Computed values

iridium oxide (IrO2) [No. 136], rutile structure, uniaxial tensile stress along [001] by r²SCAN (remark: run without spin, though a magnetic state lies lower at the highest stress; past the first instability in r2SCAN) -> d_min(Ir–O) at peak stress (neighbor pairs of the unstrained lattice) 1.93 Å, maximum Ir–O bond length at peak stress (bonds as defined in the unstrained crystal) 2.18 Å